First-principles data

When Ni4AlPSe4 (P-3m1) (no spin) is calculated with r2SCAN+rVV10, the ρ_calc is 5.92 g/cm3, the E_coh is 4.28 eV/atom and the D(E_F) is 0.498 per eV per atom.